DFT results

ordered Hf0.5Ti0.5I4 (space group P2, #3) by DFT-LDA → calculated bandgap 0.94 eV
VTiZr2Si8 (space group P2, #3) by GGA-PBEsol → density ρ 4.758 g/cm³, mean NN distance 2.534 angstrom, a-axis length 4.839 angstrom, unit cell dimension b 8.649 angstrom, lattice parameter c 4.840 angstrom, lattice parameter β (conventional cell) 119.3 deg
Y4HfZrSi2O14 (space group Cm) by GGA-PBE → volume per atom 14.9 Å^3/atom
SnPbCSe (space group R3m, #160), under 2 GPa pressure by r²SCAN → calculated bandgap 0.40 eV